Q: What does r²SCAN give for monazite-type CaSO4?
A: The atomization energy per atom is 5.10 eV atom⁻¹.
As measured, CaSO4 (Cmcm) has a cohesive energy of 2887.8 kJ/mol (298 K, standard enthalpy of atomisation).

Q: What does r²SCAN give for Ti3Zn [Pm-3m, cubic]?
A: The atomization energy per atom is 3.99 eV atom⁻¹.